Si(111), with one H on each top Si atom, etch step (*Si)3SiH + HF(g) + HF(g) → (*Si)3SiF + HF(g) + H2(g) (HF replacing H, with a second HF as the proton's relay), 1.15 nm² cell by transition-state theory on ωB97M-V//r2SCAN+rVV10 with a CCSD(T) cluster correction (remark: r2SCAN+rVV10 missed its lab check on barriers) → base-10 logarithm of the forward rate constant in s⁻¹ at 25 °C, with the adsorbed state as the initial state -16.4, base-10 logarithm of the forward rate constant in s⁻¹ at 250 °C, with the adsorbed state as the initial state -4.6, base-10 logarithm of the forward rate constant in s⁻¹ at 600 °C, with the adsorbed state as the initial state 1.5
non-crystalline SiO2 with 4.1 surface OH per nm², reaction O-H* + O-AlMe(OiPr)* → (O)2Al(OiPr)* + CH4 (later ligand exchange; following O-H* + AlMe2(OiPr) → O-AlMe(OiPr)* + CH4; the grafted Al is bonded to one O and one OH of the surface), 1.45 nm² cell by transition-state theory on r2SCAN+rVV10 (remark: this method missed its lab check on barriers; a higher saddle may lie on the way; one patch of a glass that a learned potential made) → log₁₀ of the first-order rate constant for barrier crossing at 100 °C, in s⁻¹ 1.4, log₁₀ of the first-order rate constant for barrier crossing at 200 °C, in s⁻¹ 3.7, log₁₀ of the first-order rate constant for barrier crossing at 300 °C, in s⁻¹ 5.2, log₁₀ of the first-order rate constant for barrier crossing at 400 °C, in s⁻¹ 6.3
otherwise hydrogen-covered silicon (001)-(2×1) surface, reaction Ge2H6(g) → GeH3* + GeH3* (dissociative adsorption) at the two atoms of one dimer (bare Ge and bare Ge), 2.36 nm² cell by transition-state theory on HSE06-D3(BJ)//r2SCAN+rVV10 (remark: r2SCAN+rVV10 missed its lab check on barriers) → base-10 logarithm of the rate constant (s⁻¹) at 800 °C, with the adsorbed state as the initial state 9.7, base-10 logarithm of the rate constant (s⁻¹) at 1000 °C, with the adsorbed state as the initial state 10.1